DFT results

r2SCAN+rVV10 gives a P6$_3$/mmc TaS$_2$(0001)/Fm-3m SrS(100) stack a minimum interfacial distance of 3.29 Å and a potential step due to the interface dipole of 1.44 eV.
a dielectric-dependent hybrid+SOC predicts that the interface of KNbO$_3$ with Pb$_{0.5}$Ba$_{0.5}$ZrO$_3$, pseudomorphic on Sr$_{0.5}$Pb$_{0.5}$Hf$_{0.5}$Sn$_{0.5}$O$_3$(001) has a hole barrier from KNbO3 into Pb0.5Ba0.5ZrO3 of -0.383 eV, a theoretical energy gap of KNbO$_3$ of 2.74 eV and a theoretical energy gap of Pb0.5Ba0.5ZrO3 of 4.17 eV.
r²SCAN gives orthorhombic palladium tin oxide PdSn$_4$O$_{10}$ (space group Pmn2$_1$, No. 31) a theoretical bandgap energy of 0.95 eV.
r2SCAN+rVV10 gives I4/mcm CuAl2(101) on Pnnm RuSb2(010) a minimum interfacial distance of 2.47 Å and a potential step due to the interface dipole of -0.110 eV.
r2SCAN+rVV10 predicts that a P-3m1 MgI$_2$(0001)/Fm-3m GeTe(100) stack, lattice match 2 has an interfacial work of separation of 0.241 J m⁻², a minimum interfacial distance of 3.74 Å and a potential step due to the interface dipole of -0.208 eV.
r2SCAN+rVV10 gives Fm-3m Rh(111) on C2/m GaTe(20-1) a minimum interfacial distance of 2.58 Å and a potential step due to the interface dipole of 0.924 eV.
r2SCAN+rVV10 with HSE06 band edges gives R-3c LaAlO3(10-14) on Fd-3m Si(110) a hole barrier from LaAlO$_3$ into Si of -4.40 eV and an electron barrier from Si into LaAlO$_3$ of -0.275 eV. As measured, the interface of Si with LaAlO3 has a valence band offset of 3.2 eV (Si's edge is the higher, film, XPS). As measured, the interface of Si with LaAlO3 (amorphous) has a conduction band offset of 1.8 eV (LaAlO3's edge is the higher, derived from valence band offset with 6.2 eV gap).
r²SCAN predicts that tetragonal Y-Hf-Ru-Al compound YHf$_6$Ru$_4$Al (space group P4/mmm, No. 123) has a ρ of 11.68 g/cm³, an E$_{compound}$ − E$_{competing}$ phases of 122 meV/atom, an E$_{coh}$ per atom of 6.46 eV/atom and a DOS(E$_F$) of 0.42 per eV per atom.
r2SCAN+rVV10 gives a Pm-3n W(100)/Fm-3m PbTe(100) stack a minimum interfacial distance of 2.75 Å and a potential step due to the interface dipole of 0.800 eV.
r²SCAN predicts that hexagonal potassium beryllium arsenide KBeAs (space group P6$_3$/mmc, No. 194) has a bulk modulus K of 43 GPa.
r2SCAN+rVV10 gives F-43m InP(110) on P-43m Cu3NbSe4(110) an interfacial work of separation of 0.853 J m⁻², a minimum interfacial distance of 2.19 Å and a potential step due to the interface dipole of 0.159 eV.
r2SCAN+rVV10 with HSE06 band edges predicts that P4$_2$/nmc ZrO$_2$(001) deposited on P4/nmm BiOF(001) has a hole barrier from ZrO$_2$ into BiOF of -0.135 eV and an electron barrier from BiOF into ZrO$_2$ of 1.35 eV.